DFT results

Compound & Symmetry & Functional & Remark & Result \\
\hline
Cs2NaLiTeSe & I2_12_12_1 & DFT-PBEsol & - & longitudinal sound velocity vl (polycrystalline) 2.675 km s⁻¹; vt (polycrystal) 1.460 km s⁻¹; θD^el 150.1 K \\
Cu4Sn2S2TeSe3 & P1 & DFT-HSE06 & - & ΔEf -0.36 eV/atom \\
MnCuF6 & R-3 & DFT-PBEsol & not the ground state & average DOS within approximately ±0.2 eV of the Fermi level 0.454 states/eV per atom; spin polarization near EF -99.94 %; VRH shear modulus G 21.18 GPa; polycrystalline Young's modulus (Hill) 52.65 GPa; c11 52.68 GPa; c12 7.08 GPa \\
GeSi5 & P3m1 & MN15 & - & theoretical direct band gap 3.338 eV \\